Calculated properties

Crystal & Symmetry & Functional & Result \\
\hline
MnAu4Zn7 & P-1 & r2SCAN meta-GGA & size of the spin moment per manganese atom with spin-orbit interaction included 3.88 μB \\
MgNiI4 & P2/m & r2SCAN+U+rVV10 & size of the spin moment per nickel atom with spin-orbit interaction included 1.54 μB \\
Ag$_{5}$NpS$_{5}$ & C2/m & r2SCAN meta-GGA & size of the spin moment per neptunium atom with spin-orbit interaction included 2.77 μB \\
Cs$_{2}$NpBr$_{4}$F$_{2}$ & C2/m & r2SCAN+U & size of the spin moment per neptunium atom with spin-orbit interaction included 2.40 μB; total spin mag. moment incl. SO coupling 2.87 μB per formula unit \\
BiCuNiO4 & Imma & r2SCAN+U & size of the spin moment per nickel atom with spin-orbit interaction included 1.69 μB \\
Cr$_{2}$TaTe$_{6}$ & C2/m & r2SCAN+rVV10 & size of the spin moment per chromium atom with spin-orbit interaction included 3.02 μB; total spin mag. moment incl. SO coupling 5.59 μB per formula unit \\
NpCl$_{3}$ & Cmcm & r2SCAN+rVV10 & size of the spin moment per neptunium atom with spin-orbit interaction included 3.57 μB \\
MnVSbO$_{6}$ & Pbcn & r2SCAN+U & size of the spin moment per manganese atom with spin-orbit interaction included 4.14 μB; size of the spin moment per vanadium atom with spin-orbit interaction included 0.21 μB; total spin mag. moment incl. SO coupling 5.00 μB per formula unit \\
K$_{2}$CrNpSe$_{4}$ & P2/m & r2SCAN+rVV10 & size of the spin moment per chromium atom with spin-orbit interaction included 3.24 μB; size of the spin moment per neptunium atom with spin-orbit interaction included 3.41 μB; total spin mag. moment incl. SO coupling 6.87 μB per formula unit \\
PbVF5 & I4/m & r2SCAN+U & size of the spin moment per vanadium atom with spin-orbit interaction included 1.50 μB; total spin mag. moment incl. SO coupling 0.50 μB per formula unit \\
TaCoRuZn & F-43m & r2SCAN meta-GGA & size of the spin moment per cobalt atom with spin-orbit interaction included 0.59 μB \\
HfMn$_{2}$Pt$_{5}$ & I4/mmm & r2SCAN meta-GGA & size of the spin moment per manganese atom with spin-orbit interaction included 3.96 μB \\